YZrZn2 (P4/mmm), (110)-oriented surface, 9.6 Å film by PBEsol => computed band gap 0.0 eV
SrMgZn, (001)-oriented slab, about 8 Å thick (on the ordered crystal's own axes), with Ca for the outermost Sr by PBEsol => computed band gap 0.0 eV
CaMg5La2 (I4/mmm), (100)-oriented surface, 5.0 Å film by r2SCAN => computed band gap 0.0 eV
TaCoAl2 (P4/mmm), (110)-oriented surface, 10.0 Å film by HSE06 => computed band gap 0.0 eV
ErPdAsP (P4/nmm), (100) surface, 3.9 Å film by PBEsol+SOC => computed band gap 0.0 eV
Sc4RhInGa2 (R-3m) by HSE06 => computed band gap 0.0 eV
LaIr (P63/mmc) by r2SCAN+SOC => computed band gap 0.0 eV
VPd2Au (R3m), (11-20) surface, 8.3 Å film by PBEsol => computed band gap 0.0 eV
PdRhNi2AsP (P4mm) by LDA => computed band gap 0.0 eV
Nb5In (P4/mmm), (110)-oriented surface, 9.6 Å film by HISS => computed band gap 0.0 eV
MgAuIn (F-43m), (110) surface, 4.5 Å film by LDA => computed band gap 0.0 eV
strontium peroxide (SrO2) (Immm), (100)-oriented surface, 14.7 Å film by PBEsol => computed band gap 1.6 eV
SrH4N2 (I41/amd), (110)-oriented surface, 5.8 Å film by HSE06 => computed band gap 3.5 eV
Ca5Pd4Au (P4/mmm) by r2SCAN => computed band gap 0.0 eV
Sc2Ni6Si (P-3m1), (0001)-oriented surface, 5.3 Å film by r2SCAN => computed band gap 0.0 eV
Sc2AlN3 (P21/m), (100)-oriented surface, 5.3 Å film by r2SCAN => computed band gap 0.0 eV
ZrPdAg (P63/mmc), (11-20) surface, 9.4 Å film by HSE12s => computed band gap 0.0 eV
ScAuAg (I4mm), (110)-oriented surface, 7.4 Å film by r2SCAN+SOC => computed band gap 0.0 eV
MgAg2Cu (I4/mmm), (100)-oriented surface, 6.0 Å film by HSE03 => computed band gap 0.0 eV
Cs2BaI4 (C2/m), (001)-oriented surface, 9.3 Å film by HSE12 => computed band gap 4.7 eV
CaTi2InGa3 (Fmm2) by SCAN+rVV10 => computed band gap 0.0 eV
MgLa3Al2 (P4/mmm), (110)-oriented surface, 7.9 Å film by r2SCAN+SOC => computed band gap 0.0 eV
Fe2Pt2Ni5 (C2/m), (001) surface, 6.2 Å film by PBEsol => computed band gap 0.0 eV
Mg2ZnSSe2 (Cmc21), (100)-oriented surface, 6.2 Å film by HISS+SOC => computed band gap 3.9 eV
CuBSTe (I212121) by HSE03+SOC => computed band gap 1.5 eV
Na8Mo2N4S3O (P1) by r2SCAN => computed band gap 2.4 eV
Au8Al (I4/mmm), (101)-oriented surface, 10.8 Å film by HSE06 => computed band gap 0.0 eV
barite-type barium chromate, (100)-oriented surface, 13.5 Å film by rMS-RPBEl => computed band gap 2.8 eV; vs lab value: bulk BaCrO4 (Pnma): band gap = 2.63 eV
CdSnGe2O6 (C2/c), (001)-oriented surface, 10.5 Å film by HSE06 => computed band gap 2.7 eV
TaCoP (Pnma) by SOGGA11 => computed band gap 0.0 eV
Mg2Nb2O7 (C2/m), (110) surface, 5.2 Å film by HSE06 => computed band gap 5.3 eV
α-iron disilicide, (001)-oriented surface, 5.1 Å film by PBEsol+DMFT => computed band gap 0.0 eV; vs lab value: bulk FeSi2 (orthorhombic β, Cmce): band gap = 0.85 eV (298 K, direct)